Computed values

Task: estimate the ωB97M-V/SMD//B3LYP-D4 with no outer waters result for the aqueous species Pb(C6H5O2)(H2O)2⁺ (distorted seesaw, singlet, ligand bound by 1 phenolic O and 1 phenolic OH, protonated at coordinated phenolic O; ligand, in any protonation state: catecholate).
Answer: HOMO energy -7.925 eV, E_LUMO (possibly a diffuse state) 0.533 eV, ΔG_solv (implicit solvent) -354.5 kJ mol⁻¹ and dipole moment (origin at the center of mass) 12.49 D

Task: estimate the DFT-PBEsol result for wurtzite AlN with Mg on 8.33% of the cation sites and Zr on 8.33% of the cation sites ((0001) film at +3% biaxial strain, one quasi-random Al40Mg4Zr4N48 cell, uniform polarization reversal through the layered hexagonal structure) (remark: not checked against measurements).
Answer: switching barrier Eb 107.7 meV per formula unit, energy of the switched state relative to the initial state, with the dopant sites unchanged -0.4 meV per formula unit and Psp (half the switching charge along c) 104.3 μC/cm²